First-principles data

crystal; space group; case; functional; remark; phonon frequency (below which 50% of the heat is carried) [THz]; phonon mean free path (below which 50% of the heat is carried) [nm]
α-GaN; -; arsenic interstitial, defect charge +3, conc. 1E20 cm-3, temp. 300 K, relaxation-time approx., w/o free-carrier scattering; PBEsol (partly with r2SCAN force constants) + T-matrix and Boltzmann transport; "the same calculation in r2SCAN missed its lab check on dopants that give free carriers; the defect's scattering is probably a little low; rough, as an atom is too loosely held to be harmonic"; 1.8; 590
diamond-cubic Ge; Fd-3m; cobalt interstitial, 300 K, defect conc. 1E20/cm3, q = +1, 2 unpaired e⁻, relaxation-time approx., excl. free-carrier scattering; r2SCAN + T-matrix and Boltzmann transport; "this method missed its lab check on dopants that give free carriers; leaves out scattering by the defect's spin or reorientation"; 1.3; 550
wurtzite AlN; P6_3mc; tantalum replacing aluminum, charge state +1, 1 unpaired electron, free-carrier scattering neglected, defect concentration 1 × 10²⁰ cm⁻³, T = 300 K, RTA; PBEsol (partly with r2SCAN force constants) + T-matrix and Boltzmann transport; "the same calculation in r2SCAN missed its lab check on dopants that give free carriers; the defect's scattering is probably a little low; leaves out scattering by the defect's spin or reorientation; from a small supercell, whose images affect the defect strongly; the force constants are rough; sensitive to a small gap between the defect's levels"; 7.0; 41
rutile GeO2; -; vacancy on O's site, neutral defects, 1 × 10²⁰ cm⁻³, 300 K, RTA; HSE06 (partly with r2SCAN force constants) + T-matrix and Boltzmann transport; "the same calculation in r2SCAN missed its lab check; a lower structure may have been missed; this charge state may not be the stable one"; 4.1; 33
alpha-Al2O3; R-3c; iron interstitial, charge q = 0, 2S = 2, n_def = 1×10²⁰ cm⁻³, T = 300 K, BTE-RTA; PBEsol (partly with r2SCAN force constants) + T-matrix and Boltzmann transport; "the same calculation in r2SCAN missed its lab check; leaves out scattering by the defect's spin or reorientation; may not be converged in the phonon mesh"; 4.6; 31
rutile SnO2; -; lanthanum replacing tin, defect charge -1, conc. 1E20 cm-3, temp. 300 K, relaxation-time approx., w/o free-carrier scattering; r2SCAN + T-matrix and Boltzmann transport; "this method missed its lab check on dopants that give free carriers; the defect's scattering is probably a little low"; 2.8; 60